1. CaAgTeCl in No. 12: r2SCAN+D3(BJ) density 4.939 g/cm^3, average nearest-neighbor distance 2.824 Å, mean nearest-neighbour (NN) distance of chlorine for a coordination number of 3 2.817 Å
2. MoSi2-type Ti2Pd: BLYP DOS near EF (about ±0.2 eV) 0.669 states/eV per atom, mean carrier speed at the Fermi energy 3.979 10⁵ m/s
3. 2H-CuAlO2 in P63/mmc, Pt substituting for Cu, 1 in 8: r2SCAN lattice parameter a 2.837 Å, length of lattice vector c 11.43 Å, ⟨dNN⟩ (dopant site, 2-fold coordination) 1.994 Å, volumetric strain based on volume per atom 0.601 %
4. ZrCoSi(010) surface in No. 62, 3.8 Å film: r2SCAN+rVV10 surface energy 2.70 J m-2
5. FePt2Ni in No. 99, neutral V_Fe defect, 32-atom cell: GAM DOS near EF (about ±0.4 eV) 1.039 states/eV per atom, degree of spin polarisation around EF -51.15 %, total spin moment ms of the cell 30.96 μ_B, maximum spin magnetic moment on a single atom 3.120 μ_B
6. Ti3MoN2 in No. 12: PBEsol V/N 12.1 Å^3/atom
7. Mo3Cu in No. 223: AM05 bulk modulus K 261 GPa
8. Sc5PSe4(100) surface in No. 87, 12.8 Å film: HSE03 (remark: doubtful: it includes the strain energy of another functional's geometry) surface energy 0.91 J m-2
9. Hf2TiN in No. 71: PBEsol V/N 15.9 Å^3/atom
10. KPbF2Br(100) surface in No. 63, 5.9 Å film: HSE06 E_vac − E_CBM 2.33 eV
11. Co2In3 in No. 164, neutral In_i defect, 30-atom cell, In-rich: PBEsol defect formation enthalpy ΔHf 1.64 eV
12. Ag2In2STe3 in No. 5: DD-RSH-CAM computed widest band gap in the vicinity of the Fermi level 1.187 eV, computed gap between the highest occupied and lowest unoccupied levels 1.187 eV
13. L12 NbRu3, Co_Ru defect, 8.33% Co: r2SCAN lattice parameter a 3.853 Å, ⟨dNN⟩ (dopant site, 12-fold coordination) 2.698 Å, volumetric strain based on volume per atom -1.452 %
14. AuAg3 in Cmcm, (010) surface, 9.9 Å film: r2SCAN (remark: doubtful) DOS near EF (about ±0.2 eV) 0.272 states/eV per atom
15. Cs4RuO4 in No. 12: r2SCAN+rVV10 conduction-band effective mass 4.07 m_e
16. SrCaS2 in I41/amd: vdW-DF-C09 (remark: doubtful) conduction-band effective mass 0.38 m_e
17. La2NiAu2 in No. 12: r2SCAN+rVV10 (remark: doubtful: it includes the strain energy of another functional's geometry) ΔHf -0.69 eV per atom
18. W8Cr(110) surface in No. 139, 13.2 Å film: optB86b-vdW vacuum work function 5.06 eV
19. SnSi2 in No. 10, As_Si defect (site 2 of 4), 1 in 16: PBEsol computed gap between the highest occupied and lowest unoccupied levels 0.000 eV
20. Co3CuS8 in No. 148, Se_S defect (next to 3 Co and 1 S), 1 in 16: rev-vdW-DF2 (remark: doubtful: it includes the strain energy of another functional's geometry) substitution energy E_sub 0.44 eV
21. Ba2AuS2Br in No. 166: GAM conduction-band effective mass 0.60 m_e
22. SrLaCo(100) surface in No. 63, 7.8 Å film: MACE-MPA-0 (machine-learned potential) surface energy 0.48 J m-2
23. In2HgTe2 in No. 2, neutral Te_In defect (next to 6 Te), 30-atom cell, from the pure elements: r2SCAN defect formation enthalpy ΔHf 1.35 eV
24. Nb2CSSe in No. 156, Si_C defect, 1 in 7: HSE06+D3(BJ) substitution energy E_sub 2.42 eV
25. Ba2MgAsSb, (100) film, about 10 Å thick (on the ordered crystal's own axes), with Ca for the outermost Ba: HSE12s ionization energy 4.03 eV
26. V4N3 in I4/mmm: r2SCAN ΔHf -1.14 eV per atom
27. CaAg2S2(11-20) surface in No. 164, 8.3 Å film: HISS computed lowest direct band-gap energy E_dir 2.376 eV
28. In3Te4 in No. 166, Sc_In defect (site 1 of 2), 16.7% Sc: SOGGA DOS near EF (about ±0.4 eV) 0.337 states/eV per atom
29. V2Zn3HgGa2 in No. 69: HSE06 ΔHf -0.04 eV per atom
30. BaIrIn2 in R3m, Ge substituting for In (site 2 of 2), 1 in 16: r2SCAN DOS near EF (about ±0.4 eV) 0.511 states/eV per atom
31. Pt6NbAl8 in No. 162, far pair: BEEF-vdW DOS near EF (about ±0.4 eV) 0.376 states/eV per atom
32. Be2Zn3SSe4 in Cm, (010) surface, 5.7 Å film: PET-MAD-S 1.6+D3(BJ) (machine-learned potential) surface energy 0.64 J m-2